At the GGA-PBEsol level, Ni in the core of the Σ5 (001) CSL twist boundary in bcc Mo (segregant areal density 1.01 nm^-2) (remark: the same calculation in r2SCAN missed its lab check) shows a minimum segregation energy over all sites, relative to the most stable bulk Mo site (negative if bound) of -1.19 eV. According to RPBE, W diffusion along the coincidence interface of Mo(110) with Ta-terminated WC-type TaN(0001) (15:14 heterointerface supercell, azimuthal angle 0.4°, misfit strain of 1.4% and -0.7% accommodated in TaN) (remark: the same calculation in r2SCAN missed its lab check; an idealized interface) has a segregation energy relative to the most stable site in bulk Mo (negative = favourable) of -0.01 eV. According to r²SCAN, B diffusion along the coincidence interface between Mo (110) and the (0001) face of β-Si3N4 (15:2 heterointerface supercell, azimuthal angle 19.5°, misfit strain of 3.6% and 1.5% accommodated in Si3N4) (remark: this method missed its lab check; an idealized interface; some host atoms leave their sites in the lowest form) has a segregation energy relative to the most stable site in bulk Mo (negative = favourable) of -2.16 eV. At the r²SCAN level, N diffusion along the coincidence interface of Mo(110) with TiN(001) (12:10 heterointerface supercell, azimuthal angle 26.2°, misfit strain of -1.9% and -4.1% accommodated in TiN) (remark: this method missed its lab check; an idealized interface) shows a segregation energy relative to the most stable site in bulk Mo (negative = favourable) of -2.32 eV.